## ZrCuGa (space group P63/mmc, #194), at the r2SCAN equilibrium geometry
r2SCAN + SOC results
remark: the lattice has imaginary phonons at 295 K in one or more functionals
specific Sharvin conductance, (0001) plane: 0.701 ×10¹⁵ S/m²
specific Sharvin conductance, (10-10) plane: 0.616 ×10¹⁵ S/m²
specific Sharvin conductance, (11-20) plane: 0.632 ×10¹⁵ S/m²
specific Sharvin conductance, (10-11) plane: 0.689 ×10¹⁵ S/m²

## fcc iridium (space group Fm-3m, #225), at the r2SCAN equilibrium geometry
LAK results
specific Sharvin conductance, (001) plane: 1.99 ×10¹⁵ S/m²
specific Sharvin conductance, (110) plane: 1.98 ×10¹⁵ S/m²
specific Sharvin conductance, (111) plane: 1.86 ×10¹⁵ S/m²

## Ba (barium) (space group Cmcm, #63), r2SCAN cell and atomic positions, with b > c > a
PBEsol results
remark: the structure isn't fully relaxed; the lattice has imaginary phonons at 295 K in one or more functionals
specific Sharvin conductance, (111) plane: 0.236 ×10¹⁵ S/m²

## CsHgBr3 (space group Pm-3m), r2SCAN structure
PBEsol results
remark: without dispersion, so weakly bound layers or chains may lie too far apart
specific Sharvin conductance, (001) plane: 0.0774 ×10¹⁵ S/m²
specific Sharvin conductance, (110) plane: 0.0888 ×10¹⁵ S/m²
specific Sharvin conductance, (111) plane: 0.0907 ×10¹⁵ S/m²

## NiAs-type CuSn, at the r2SCAN equilibrium geometry
HSE06 results
specific Sharvin conductance, (0001) plane: 0.814 ×10¹⁵ S/m²
specific Sharvin conductance, (10-10) plane: 0.853 ×10¹⁵ S/m²
specific Sharvin conductance, (11-20) plane: 0.855 ×10¹⁵ S/m²
specific Sharvin conductance, (10-11) plane: 0.826 ×10¹⁵ S/m²

## hexagonal niobium disilicide
TASK results
remark: not checked against measurements
specific Sharvin conductance, (0001) plane: 0.344 ×10¹⁵ S/m²
specific Sharvin conductance, (10-10) plane: 0.352 ×10¹⁵ S/m²
specific Sharvin conductance, (11-20) plane: 0.366 ×10¹⁵ S/m²
specific Sharvin conductance, (10-11) plane: 0.378 ×10¹⁵ S/m²
orientation-averaged ballistic conductance per unit area: 0.371 ×10¹⁵ S/m²

## LiRhIn2 (space group Fm-3m, #225)
HSE06 results
remark: not checked against measurements
specific Sharvin conductance, (001) plane: 0.803 ×10¹⁵ S/m²
specific Sharvin conductance, (110) plane: 0.773 ×10¹⁵ S/m²
specific Sharvin conductance, (111) plane: 0.807 ×10¹⁵ S/m²
orientation-averaged ballistic conductance per unit area: 0.794 ×10¹⁵ S/m²

## La2RhSi3 (space group P6/mmm, #191), at the r2SCAN equilibrium geometry
PBEsol results
specific Sharvin conductance, (0001) plane: 0.267 ×10¹⁵ S/m²
specific Sharvin conductance, (10-10) plane: 0.227 ×10¹⁵ S/m²
specific Sharvin conductance, (11-20) plane: 0.229 ×10¹⁵ S/m²
specific Sharvin conductance, (10-11) plane: 0.268 ×10¹⁵ S/m²

## LaI (space group P63/mmc), r2SCAN structure
HSE06 results
remark: the structure isn't fully relaxed; without dispersion, so weakly bound layers or chains may lie too far apart
specific Sharvin conductance, (0001) plane: 0.118 ×10¹⁵ S/m²
specific Sharvin conductance, (10-10) plane: 0.197 ×10¹⁵ S/m²
specific Sharvin conductance, (11-20) plane: 0.199 ×10¹⁵ S/m²
specific Sharvin conductance, (10-11) plane: 0.190 ×10¹⁵ S/m²

## LiGe (space group I41/amd, #141), at the r2SCAN equilibrium geometry
PBEsol results
specific Sharvin conductance, (001) plane: 0.379 ×10¹⁵ S/m²
specific Sharvin conductance, (100) plane: 0.423 ×10¹⁵ S/m²
specific Sharvin conductance, (110) plane: 0.439 ×10¹⁵ S/m²
specific Sharvin conductance, (101) plane: 0.423 ×10¹⁵ S/m²
specific Sharvin conductance, (111) plane: 0.439 ×10¹⁵ S/m²

## C14 YOs2 (space group P63/mmc), r2SCAN structure
r2SCAN results
specific Sharvin conductance, (0001) plane: 0.804 ×10¹⁵ S/m²
specific Sharvin conductance, (10-10) plane: 0.602 ×10¹⁵ S/m²
specific Sharvin conductance, (11-20) plane: 0.611 ×10¹⁵ S/m²
specific Sharvin conductance, (10-11) plane: 0.701 ×10¹⁵ S/m²

## AgMo6S8 Chevrel phase, at the r2SCAN equilibrium geometry
HSE06 results
specific Sharvin conductance, (0001) plane: 0.216 ×10¹⁵ S/m²
specific Sharvin conductance, (10-10) plane: 0.204 ×10¹⁵ S/m²
specific Sharvin conductance, (11-20) plane: 0.206 ×10¹⁵ S/m²
specific Sharvin conductance, (10-11) plane: 0.197 ×10¹⁵ S/m²

## LaMg2Ni (space group Cmcm, #63), r2SCAN cell and atomic positions, with b > c > a
LAK results
specific Sharvin conductance, (111) plane: 0.436 ×10¹⁵ S/m²

## Heusler MgNi2In, at the r2SCAN equilibrium geometry
r2SCAN + SOC results
specific Sharvin conductance, (001) plane: 0.953 ×10¹⁵ S/m²
specific Sharvin conductance, (110) plane: 0.976 ×10¹⁵ S/m²
specific Sharvin conductance, (111) plane: 1.02 ×10¹⁵ S/m²

## damiaoite (PtIn2)
r2SCAN + SOC results
remark: not checked against measurements
specific Sharvin conductance, (001) plane: 0.767 ×10¹⁵ S/m²
specific Sharvin conductance, (110) plane: 0.743 ×10¹⁵ S/m²
specific Sharvin conductance, (111) plane: 0.781 ×10¹⁵ S/m²
orientation-averaged ballistic conductance per unit area: 0.764 ×10¹⁵ S/m²

## TiRuSi (space group Ima2, #46), r2SCAN-optimized geometry with lattice parameters c < a < b
r2SCAN + SOC results
specific Sharvin conductance, (001) plane: 0.148 ×10¹⁵ S/m²
specific Sharvin conductance, (100) plane: 0.309 ×10¹⁵ S/m²
specific Sharvin conductance, (010) plane: 0.120 ×10¹⁵ S/m²
specific Sharvin conductance, (110) plane: 0.282 ×10¹⁵ S/m²
specific Sharvin conductance, (101) plane: 0.242 ×10¹⁵ S/m²
specific Sharvin conductance, (011) plane: 0.153 ×10¹⁵ S/m²